La3In4Cl in I4/mcm, (100) plane strained biaxially by -4.5% / DFT (PBEsol) / DOS near E_F (about ±0.4 eV): 0.432 states/eV per atom / E_strained − E_unstrained: 52.16 meV atom⁻¹ / ⟨σ_∥⟩ (tension positive): -7.264 GPa
Tl2Ba2CuO6 in I4/mmm, (100) plane strained biaxially by +2.25% / DFT (LDA) / DOS near E_F (about ±0.4 eV): 0.137 states/eV per atom / largest local spin magnetic moment μ_spin: 0.000 μB
Re2WTiTe8 in Pm / r2SCAN+rVV10 / DOS near E_F (about ±0.4 eV): 0.404 states/eV per atom
TiMo2SnSe8 in C2/m, with the lattice vectors of TiMo2SnS8 / DFT (PBEsol) / DOS near E_F (about ±0.4 eV): 0.458 states/eV per atom
Hf3ZrNb2N6 in P3m1, +2.4% biaxial strain in the (0001) plane / LAK / DOS near E_F (about ±0.4 eV): 0.383 states/eV per atom
ordered Ta0.25Nb0.75Se2 in P2/m, with the lattice vectors of TaNb3S8 / PBE+D3(BJ) (remark: doubtful: the average over energy may be far from the value at the Fermi level itself, and can even change the other way) / DOS near E_F (about ±0.4 eV): 0.503 states/eV per atom
Li3Ti8O16 in P-4m2 / optB88-vdW / DOS near E_F (about ±0.4 eV): 0.291 states/eV per atom
V2WP3 in P-62c / DFT (PBE) / DOS near E_F (about ±0.4 eV): 0.460 states/eV per atom
Cu2CdO4 in I4_1/amd, with the lattice vectors of Cu2ZnO4 / DFT (LDA) / DOS near E_F (about ±0.4 eV): 0.454 states/eV per atom
VReS3Se in P3m1, with the lattice vectors of SnReS3Se / PBE+D3(BJ) / DOS near E_F (about ±0.4 eV): 0.546 states/eV per atom / DOS spin polarization near E_F: -13.38 % / largest local spin magnetic moment μ_spin: 0.727 μB
VMoGe4 in Pmc2_1 / DFT (PBEsol) / DOS near E_F (about ±0.4 eV): 0.444 states/eV per atom
ordered Mg5Al1.5In0.5 in Cm / DFT (PBEsol) / DOS near E_F (about ±0.4 eV): 0.380 states/eV per atom
Ta5NbN6 in P-6 / DFT (PBEsol) / DOS near E_F (about ±0.4 eV): 0.107 states/eV per atom
Fe3TlSe3 in P6_3/m, ferromagnetic / DFT (LDA) / DOS near E_F (about ±0.4 eV): 0.619 states/eV per atom / DOS spin polarization near E_F: 25.74 % / largest local spin magnetic moment μ_spin: 2.187 μB
Y3Pt2Ga9 in Immm, under biaxial strain of +1% in the (100) plane, other dimensions fixed / DFT (PBE) / DOS near E_F (about ±0.4 eV): 0.341 states/eV per atom / E_strained − E_unstrained: 2.054 meV atom⁻¹ / ⟨σ_∥⟩ (tension positive): 1.959 GPa
CsW3Cl9 in P-3 / DFT (r2SCAN) (remark: doubtful: the average over energy may be far from the value at the Fermi level itself, and can even change the other way) / DOS near E_F (about ±0.4 eV): 0.358 states/eV per atom